DFT results

Formula  Symmetry  System  Functional  Result
Sn3Si5  R3m  at 4 GPa  r2SCAN  V/N 24.1 Å³ per atom
Ba<sub>2</sub>LuPO<sub>6</sub>  Fm-3m, #225  -  MACE-MPA-0 (machine-learned potential)  Hill shear modulus 93.09 GPa; polycrystalline Young's modulus (Hill) 230.4 GPa; C11 253.2 GPa; C12 93.01 GPa; C44 102.9 GPa; Poisson's ratio (Hill) 0.238